formula	functional	remark	result
a single Cu adatom on one layer of pseudomorphic Ag on Mo(110)	r²SCAN+rVV10	the clean slab's structure differs between functionals; the added element's arrangement is assumed	d_min(adatom–Ag) at the lowest-energy adsorption site 2.51 Å; height above the topmost atom of the clean surface at the most stable adsorption site 1.77 Å; Bader charge at the most stable site 0.04 e; abs(μ_spin) on the adatom (Hirshfeld, lowest site) 0.00 μB
one adsorbed N atom on an Ag(111) substrate	r²SCAN+rVV10	-	shortest distance to an Ag atom at the transition state of the lowest-barrier hop 2.04 Å; height above the topmost atom of the clean surface at the saddle point of the lowest-barrier hop 1.08 Å; Bader charge at the transition state for the most favourable hop -0.83 e; magnitude of the adatom's Hirshfeld magnetic moment (spin only) at the easiest hop's transition state 0.55 μB
a single W adatom on one layer of pseudomorphic Ag on W(110)	r²SCAN+rVV10	the clean slab's structure differs between functionals; the added element's arrangement is assumed	shortest distance to an Ag atom at the transition state of the lowest-barrier hop 2.65 Å; height above the topmost atom of the clean surface at the saddle point of the lowest-barrier hop 2.12 Å; Bader charge at the transition state for the most favourable hop 0.26 e; magnitude of the adatom's Hirshfeld magnetic moment (spin only) at the easiest hop's transition state 4.06 μB
isolated W adatom on one Ag layer pseudomorphic with Pt(111)	PBEsol	the added element's arrangement is assumed	shortest distance to an Ag atom at the transition state of the lowest-barrier hop 2.62 Å; height above the topmost atom of the clean surface at the saddle point of the lowest-barrier hop 2.07 Å; Bader charge at the transition state for the most favourable hop 0.38 e; magnitude of the adatom's Hirshfeld magnetic moment (spin only) at the easiest hop's transition state 3.82 μB
isolated Cu adatom on one Ag layer pseudomorphic with Ru(0001)	r²SCAN+rVV10	the added element's arrangement is assumed	shortest distance to an Ag atom at the transition state of the lowest-barrier hop 2.47 Å; height above the topmost atom of the clean surface at the saddle point of the lowest-barrier hop 1.96 Å; Bader charge at the transition state for the most favourable hop 0.09 e; magnitude of the adatom's Hirshfeld magnetic moment (spin only) at the easiest hop's transition state 0.00 μB